diamond (carbon), O_C-O_C, charge +1, spin 1/2, about Cs symmetry, nucleus: O with 2 C at 1.40 Å, part of the defect, 2.03 Å from the atom with the most spin by HSE06 hybrid DFT -> principal component of A(¹⁷O) with the smallest absolute value -199 MHz, ¹⁷O A-tensor eigenvalue of intermediate magnitude -200 MHz, principal component of A(¹⁷O) with the largest absolute value -244 MHz, A_iso^core(¹⁷O) 8.69 MHz
amorphous Si2N2O surface bearing 1.7 NH2 groups, 3.4 OH groups and 3.4 NH groups per square nanometer, etch step (*NH)2(*O)SiF + HF(g) + NH3(g) → (*NH)2SiF2 + *OH + NH3(g) (HF breaking the Si-O back bond, with NH3 as the proton's relay), starting coordination of the Si site: 1 F at 1.59 Å + 1 O at 1.64 Å + 2 N at 1.69, 1.71 Å, scissile bond 1.64 Å, A_cell = 1.18 nm² by r²SCAN+rVV10 (remark: its edge-sharing tetrahedra may be unusually reactive; one patch of a glass that a learned potential made; one site of one small amorphous model; the surface is metastable, as it has a lower form) -> zero-point vibrational energy (ZPVE) correction to the reaction energy, with reactants and products at infinite separation 0.09 eV
rutile tin dioxide [P4_2/mnm], V_O-Zn_Sn, most stable geometry for each charge state by HSE06 hybrid DFT (remark: not checked against measurements) -> V_rel (q = 0) 1.1 Å3, rate of change of formation energy with (001) in-plane biaxial tensile strain at charge 0 -23 meV/%, formation energy change per unit tensile strain under [100] uniaxial stress, defect charge 0 -5 meV/%
a-Ga-Zn-O (cation ratio Ga:Zn = 5:1), Ga atom (bonded to 4 O; 3.70 Å from the defect) at two interstitial H from a split H2 (charge 0; as one H on metal and a hydroxyl; the metals nearest to either H are Ga at 1.6 Å, Ga at 2.4 Å, Ga at 2.5 Å, Zn at 2.8 Å and Ga at 3.0 Å) by LAK on r²SCAN geometries (remark: such values missed their lab check; a learned potential made the glass) -> nuclear quadrupole coupling constant C_Q of ⁷¹Ga 23.7 MHz